## 2H-Ge, +0.5% uniaxial strain parallel to [11-20]
PBEsol results
mean strain normal to the load axis: -0.101 %